| Formula | Case | Theory | Remark | Net Ru growth per cycle (200 °C) [atoms/nm²] | Net Ru growth per cycle (300 °C) [atoms/nm²] |
|---|---|---|---|---|---|
| thermal atomic layer deposition of Ru on Ru(0001) from Ru(chd)(CO)3 and (CH3)2NNH2, with the metal precursor dosed first | doses: 10 Pa for 2 s then 100 Pa for 10 s, with 5 s purges, chd: 1,3-cyclohexadiene | a mean-field microkinetic model on RPBE//rev-vdW-DF2 (worse than guessing on published processes) | this model missed its lab check; the model has no sink for the precursor's carbon, so any that stays limits growth; unlimited, CVD-like growth from an endless supply of gas, with solid C favoured | 89 | 2300 |